Calculated properties

| compound | theory | nearest-neighbour C_ads–Rh_surf distance [Å] | d_max(C-C) within the adsorbate [Å] |
|---|---|---|---|
| cyclo[CCCHCHCCHCHCH]* on Rh(100) | rev-vdW-DF2 | 2.01 | 1.47 |